Within r2SCAN, the (001) facet of monoclinic NbCrCa2O6 (#14) is found to have a surface energy of 1.42 J/m2.

Within r2SCAN, the (010) facet of orthorhombic InNi2Tb2 (#65) (nonmagnetic calculation) is found to have a surface energy of 1.23 J/m2.

Within r2SCAN, the (0001) facet of layered MoLiO2 (#166) is found to have a surface energy of 0.10 J/m2.

The (110) facet of cubic PbSi15F64 (#215) was studied in r²SCAN+rVV10, where its surface energy equals 0.11 J/m2.

The (130) facet of orthorhombic CuNd2RbS4 (#63) was studied in r²SCAN+rVV10, where its surface energy equals 0.58 J/m2.

Within r2SCAN, the (112) facet of tetragonal Al5CoMn (#123) is found to have a surface energy of 1.38 J/m2.

The (111) facet of CsCl-type ZnSc was studied in r2SCAN, where its surface energy equals 1.59 J/m2.

Within r2SCAN, the (11-2) surface of Ta5Os (C2/m) is found to have a surface energy of 2.82 J/m2.

The (10-14) facet of rhombohedral Cu6Ge (#166) was studied in r2SCAN, where its surface energy equals 1.42 J/m2.

The (001) surface of Rb4SnO3 (Pbca) was studied in r²SCAN+rVV10, where its surface energy equals 0.31 J/m2.

The (11-21) facet of hexagonal Ru5Ta (#189) was studied in r2SCAN, where its surface energy equals 2.87 J/m2.

The (100) facet of orthorhombic Ga2BaSb2 (#62) was studied in r²SCAN+rVV10, where its surface energy equals 0.57 J/m2.

The (013) surface of Y2Ni2Al (Immm) (no spin) was studied in r2SCAN, where its surface energy equals 1.40 J/m2.

Within r²SCAN+rVV10, the (106) surface of AgCdInSe3 (I-42d) is found to have a surface energy of 0.51 J/m2.

The (100) facet of cubic perovskite potassium bismuthate was studied in r²SCAN+rVV10, where its surface energy equals 0.92 J/m2.

The (331) facet of inverse Heusler CoMn2Si was studied in r2SCAN, where its surface energy equals 2.04 J/m2.

Within r2SCAN, the (01-2) surface of ThTi7O16 (P1) is found to have a surface energy of 0.98 J/m2.

Within r2SCAN, the (311) facet of tetragonal Ir2NbTi (#123) is found to have a surface energy of 2.42 J/m2.

Within r²SCAN+rVV10, the (20-1) facet of monoclinic Bi3TeS6 (#11) is found to have a surface energy of 0.31 J/m2.

Within r2SCAN, the (110) facet of tetragonal barium silicide (#141) is found to have a surface energy of 0.55 J/m2.

Within r²SCAN+rVV10, the (310) facet of cubic AgTe3 (#229) (remark: perhaps lowered by a distortion) is found to have a surface energy of 0.39 J/m2.

Within r2SCAN, the (010) facet of orthorhombic MoWTa (#42) is found to have a surface energy of 3.03 J/m2.

The (010) facet of triclinic VIr16Ca7O48 (#1) was studied in r2SCAN, where its surface energy equals 0.85 J/m2.

The (11-21) facet of trigonal SbTe2 (#164) was studied in r²SCAN+rVV10, where its surface energy equals 0.27 J/m2.

The (110) facet of schafarzikite-type zinc antimonite was studied in r2SCAN, where its surface energy equals 0.26 J/m2.

The (21-30) facet of hexagonal Al3PdNb2 (#194) was studied in r2SCAN, where its surface energy equals 2.24 J/m2.

Within r2SCAN, the (121) facet of tetragonal Sn16GaBe15P32 (#81) is found to have a surface energy of 0.97 J/m2.

The (100) facet of cubic Na3SbTe3 (#198) (a different cut) was studied in r²SCAN+rVV10, where its surface energy equals 0.39 J/m2.

Within r2SCAN, the (100) facet of cubic ZnNb (#227) is found to have a surface energy of 1.91 J/m2.

The (011) surface of SrMgCu10 (Pmmm) was studied in r2SCAN, where its surface energy equals 1.26 J/m2.

Within r²SCAN+rVV10, the (10-1) surface of Ga3AsTeSe2 (Cm) is found to have a surface energy of 0.60 J/m2.

The (010) surface of Cs16PbHg7I8Br24 (Cm) was studied in r2SCAN (remark: perhaps lowered by a distortion), where its surface energy equals 0.25 J/m2.